## MgCaBa₂N₈ (C2, no. 5)
GGA-PBEsol results
polycrystalline shear wave velocity: 1.895 km s⁻¹
θD from elastic constants: 254.4 K

## RhMn (Pm3̄m, no. 221), +0.8% biaxial strain in the (110) plane
HSE results
remark: without LO-TO splitting
highest optical phonon frequency at Γ: 218 1/cm